* cubic CaZrF6 [Fm-3m]: TM E_f -3.86 eV per atom
* tetragonal NbNi [P4/mmm, No. 123], keeping the NbPt lattice: AM05+SOC magnetic moment per atom 0.00 μ_B/atom
* tetragonal Na2MnI5Br [I4mm, No. 107]: DFT-PBEsol calculated E_g 0.00 eV
* tetragonal AgAlSnTe4 [I-4, No. 82]: BEEF-vdW mean atomic volume 35.5 A^3/atom
* Ba2MgF6 [I4/mmm], +1.5% biaxial strain in the (001) plane, other dimensions held: DFT-PBEsol total energy per atom referenced to zero strain 3.209 meV/atom, average in-plane normal stress (+ tensile, − compressive) 2.251 GPa
* orthorhombic BaSi2 [Pnma], +1.5% uniaxial strain along [001]: DFT-PBEsol total energy per atom referenced to zero strain 0.988 meV/atom, tension-positive uniaxial stress 0.754 GPa
* hexagonal PdNi5 [P-6m2, No. 187]: DFT-PBEsol single-crystal elastic constant C13 149.4 GPa, single-crystal elastic constant C33 355.8 GPa, single-crystal elastic constant C44 57.28 GPa, largest local magnetic moment (spin contribution) 0.728 μ_B, Poisson's ratio (Voigt–Reuss–Hill average) 0.343, polycrystalline longitudinal sound velocity 5.718 km s⁻¹
* hexagonal YAgAs [P6_3/mmc, No. 194]: DFT (LDA) density of electronic states g(E) within roughly 0.2 eV on either side of the Fermi level 0.587 states/eV per atom
* monoclinic Tl2PbI2Cl2 [Cm, No. 8]: SevenNet-0 (machine-learned potential) bulk elastic modulus 7 GPa
* orthorhombic TiMoRuPt [Pmmm, No. 47]: DFT (LDA) density of electronic states g(E) within roughly 0.2 eV on either side of the Fermi level 0.996 states/eV per atom, mean Fermi speed 4.508 10⁵ m/s
* cubic Mn3Si [Pm-3m, No. 221]: AM05 magnetic moment per atom 1.26 μ_B/atom
* rhombohedral CsCu2BiCl6 [R-3, No. 148]: DFT-PBEsol E_f -1.01 eV per atom
* orthorhombic Sn3MgO4 [Amm2, No. 38]: vdW-DF3-opt2 electron band mass 0.33 m0
* tetragonal Mo3PtGeSi3 [P4mm, No. 99]: PET-MAD-S 1.6 (machine-learned potential) mean atomic volume 14.1 A^3/atom
* cubic Ta3Ir [Pm-3n, No. 223]: DFT-PBEsol electrical resistivity at 300 K 21.4 μΩ-cm
* SrWS4 [I41/a]: DFT (LDA) directional harmonic mean hole mass ⟨1/m_h*⟩⁻¹ 1.209 m0